Simulation summary

* BiMgNi2O6 in R3: r2SCAN+U bulk modulus K 162 GPa